First-principles data

Crystal & Theory & Remark & ΔE of reaction with adsorbates at infinite separation [eV] \\
\hline
splitting of cyclo[CH(SiCl3)CHCHCHCH]* into cyclopentadienyl* and SiCl3* on C54-type TiSi2(111) with Si termination & optB88-vdW//rev-vdW-DF2 & not checked against measurements; the surface itself rearranges & -0.62 \\